Computed values

Compound & Symmetry & Case & Theory & Remark & Result \\
\hline
Cu$_{3}$AuPd & C2/c, #15 & - & SevenNet-l3i5 (machine-learned potential) & - & lowest zone-centre optic mode frequency (negative when imaginary) 38.35 cm-1 \\
Ir$_{2}$Mo & Pnma, #62 & silver incorporated on the iridium sublattice (site 2 of 2), sublattice concentration 1/16 & DFT (r2SCAN) & - & D(E) averaged from about 0.4 eV below to about 0.4 eV above E$_{F}$ 0.598 states/eV per atom \\
Sn$_{3}$Ag$_{12}$Mg & P4/mmm, #123 & neutral vacancy on the silver sublattice (site 4 of 5), 32-atom host supercell & DFT (r2SCAN) & - & D(E) averaged from about 0.4 eV below to about 0.4 eV above E$_{F}$ 0.317 states/eV per atom \\
Fe$_{2}$CrV & F$\bar{4}$3m, #216 & (1 1 0)-oriented surface, film thickness 6.0 Å & AM05 & doubtful & D(E) averaged from about 0.2 eV below to about 0.2 eV above E$_{F}$ 1.037 states/eV per atom; spin polarization ratio near the Fermi energy 2.00 %; highest spin moment of any atom 2.021 μ_B \\
Ag$_{4}$Sr$_{2}$SbAs$_{3}$ & C222, #21 & - & BEEF-vdW & - & D(E) averaged from about 0.4 eV below to about 0.4 eV above E$_{F}$ 0.254 states/eV per atom \\
Mo2 Nb1 Te8 W1 & Pm & As replacing Te (AsTe) (site 7 of 8), 1/32 substitution & r²SCAN+D3(BJ) & - & unit-cell edge length a 6.433 angstrom; length of lattice vector b 3.494 angstrom; cell parameter along the c axis 13.76 angstrom; mean dopant–neighbour distance over the 3 closest atoms 2.583 angstrom; relative change in volume per atom 0.497 % \\
Al$_{3}$Ga$_{3}$N$_{5}$P & Cm, #8 & oxygen incorporated on the nitrogen sublattice (site 1 of 5), sublattice concentration 1/15 & DFT (PBEsol) & - & D(E) averaged from about 0.4 eV below to about 0.4 eV above E$_{F}$ 0.065 states/eV per atom \\
ScPd7Ga2 & I4/mmm & Li substituting for Pd (4-fold site), 14.3% Li & DFT (r2SCAN) & - & unit-cell edge length a 4.025 angstrom; cell parameter along the c axis 19.92 angstrom; mean dopant–neighbour distance over the 4 closest atoms 2.547 angstrom; relative change in volume per atom 0.537 % \\
Ga$_{2}$Pd$_{3}$Hf & P$\bar{3}$m1, #164 & neutral vacancy on the gallium sublattice (next to 3 Ga, 3 Hf and 8 Pd), 36-atom host supercell & DFT (PBEsol) & - & D(E) averaged from about 0.4 eV below to about 0.4 eV above E$_{F}$ 0.445 states/eV per atom \\
Ni$_{3}$CrTe$_{4}$ & P$\bar{4}$3m, #215 & neutral nickel-on-chromium antisite defect, 32-atom host supercell & DFT (PBEsol) & - & D(E) averaged from about 0.4 eV below to about 0.4 eV above E$_{F}$ 0.808 states/eV per atom; net μ$_{spin}$ per cell 0.000 μ_B; highest spin moment of any atom 0.000 μ_B \\
CrLiSe$_{2}$ & R$\bar{3}$m, #166 & (11$\bar{2}$0)-oriented surface, film thickness 11.0 Å & hybrid DFT (HSE06) & doubtful: it includes the strain energy of another functional's geometry & γ$_{surf}$ 0.8 J/m^2 \\
ZnHgCdSe$_{3}$ & Cm, #8 & - & Stillinger-Weber (force field) & - & G$_{VRH}$ 25.31 GPa; VRH-averaged elastic modulus E 66.06 GPa; Poisson's ratio (Voigt–Reuss–Hill average) 0.305; polycrystalline longitudinal elastic wave velocity v$_{l}$ 3.717 km/s; transverse elastic wave velocity in the polycrystal 1.969 km/s; Debye temperature (elastic) 220.9 K \\